Computed values

1. TaAs [I41md]: HSE06 V/N 17 Å3/atom
2. orthorhombic AgCa6Pt [Amm2, no. 38], +0.75% axial strain in the [010] direction: r²SCAN+SOC V/N 32 Å3/atom